Calculated properties

Calculations on AlFeMn (Pnma) with r²SCAN yield a volume of 13.0 Å³/atom.